## (010)-oriented WTaGe2Si2 surface [#38], 7.0 Å slab
DFT (r2SCAN) results
theoretical energy gap: 0.00 eV